| formula | space group | case | method | strain normal to the (001) plane [%] |
|---|---|---|---|---|
| Cu6InSn | P4/mmm | under biaxial strain of -1% in the (001) plane | DFT (PBE) | 1.153 |
| ordered CsBr0.5I0.5 | P4/mmm | under biaxial strain of -1.5% in the (001) plane | DFT (PBE) | 0.620 |
| CdZn2S3 | I-4m2 | under biaxial strain of -1% in the (001) plane | DFT (PBE) | 1.196 |
| BaMnSb2 | I4/mmm | under biaxial strain of +3% in the (001) plane | DFT (PBEsol) | -2.849 |
| platinum monosulfide | P42/mmc | under biaxial strain of -0.75% in the (001) plane | DFT (PBEsol) | 0.645 |
| Na2Zn2SiSe | P4mm | under biaxial strain of +1.5% in the (001) plane | DFT (PBEsol) | -0.958 |
| TiWTe8 | P422 | under biaxial strain of -2.4% in the (001) plane | DFT (PBEsol) | 0.668 |
| In3PSb2 | I-4m2 | under biaxial strain of +0.5% in the (001) plane | DFT (PBE) | -0.519 |